Computed values

Within r²SCAN ΔSCF, an O atom (neighbours Ga at 1.85 Å (which has 4 O), Ga at 1.88 Å (4 O), Zn at 2.05 Å (5 O); 2.61 Å from the defect) at interstitial H (charge -1; as H on metal; nearest metals Ga at 1.7 Å, Ga at 2.0 Å, Zn at 2.9 Å, Ga at 2.9 Å and Ga at 3.4 Å) in amorphous InGaZnO4 of low density (5.53 g/cm³) (remark: not checked against measurements; a learned potential made the glass; usually not the lowest form at this charge; includes a lasting rearrangement of the glass; without the cell's charged background, about 0.2 eV higher per unit of positive charge) is found to have an O 1s binding energy relative to the average for oxygen in the defect-free film of -0.09 eV.